{"formula": "patrónite (VS4)", "xc": "r2SCAN+rVV10", "nearest neighbours (S–S) [Å]": 2.03, "nearest neighbours (V–S) [Å]": 2.38}
{"formula": "BaLa2PdO5", "sg": "P4/mbm", "xc": "r²SCAN", "nearest neighbours (Pd–O) [Å]": 2.01, "nearest neighbours (La–O) [Å]": 2.34, "nearest neighbours (Ba–O) [Å]": 2.97}
{"formula": "KAl2(PO4)2(OH)·4H2O", "sg": "Pba2", "xc": "r2SCAN+rVV10", "nearest neighbours (H–O) [Å]": 0.96, "nearest neighbours (P–O) [Å]": 1.53, "nearest neighbours (Al–O) [Å]": 1.82, "nearest neighbours (K–O) [Å]": 2.76}
{"formula": "W2As3", "sg": "C2/m", "xc": "r²SCAN", "nearest neighbours (As–As) [Å]": 2.49, "nearest neighbours (W–As) [Å]": 2.52}
{"formula": "Hf6N5", "sg": "C2/m", "xc": "r²SCAN", "nearest neighbours (Hf–N) [Å]": 2.22}
{"formula": "CaAlF5", "sg": "P21/c", "xc": "r²SCAN", "nearest neighbours (Al–F) [Å]": 1.75, "nearest neighbours (Ca–F) [Å]": 2.20}
{"formula": "PaSbS4", "sg": "C2/m", "xc": "r2SCAN+rVV10", "nearest neighbours (Pa–S) [Å]": 2.60, "nearest neighbours (Sb–S) [Å]": 2.73}
{"formula": "RhSeI", "sg": "P21/m", "xc": "r2SCAN+rVV10", "nearest neighbours (Rh–Se) [Å]": 2.43, "nearest neighbours (Rh–I) [Å]": 2.74}
{"formula": "BaCu2P4", "sg": "Fddd", "xc": "r²SCAN", "nearest neighbours (P–P) [Å]": 2.18, "nearest neighbours (Cu–P) [Å]": 2.30, "nearest neighbours (Ba–P) [Å]": 3.22}
{"formula": "Nb3TeI3Cl4", "sg": "P3m1", "xc": "r2SCAN+rVV10", "nearest neighbours (Nb–Cl) [Å]": 2.44, "nearest neighbours (Nb–Te) [Å]": 2.69, "nearest neighbours (Nb–I) [Å]": 2.86}
{"formula": "Ba5P4", "sg": "Cmce", "xc": "r2SCAN+rVV10", "nearest neighbours (P–P) [Å]": 2.30, "nearest neighbours (Ba–P) [Å]": 3.20}
{"formula": "AgHg2GaSe4", "sg": "I-42m", "xc": "r2SCAN+rVV10", "nearest neighbours (Ga–Se) [Å]": 2.41, "nearest neighbours (Ag–Se) [Å]": 2.64, "nearest neighbours (Hg–Se) [Å]": 2.66}